Calculated properties

- C22H12N2O2S [#2], under an applied pressure of 2 GPa: r2SCAN+D3(BJ) (remark: doubtful) hole mass (harmonic mean over directions) 5.093 m_e
- CoPd [#166], under an applied pressure of 9 GPa: r²SCAN net moment 1.1 μB per atom [lab value: CoPd (phase not stated) at ambient pressure: saturation moment per atom = 1.16 μB]
- Cd3Be5Se4Te4 [#160]: r²SCAN computed band gap 0.8 eV
- TiV2NiSi2 [#166], -3% equibiaxial strain in (0001): GGA-PBEsol computed band gap 0.0 eV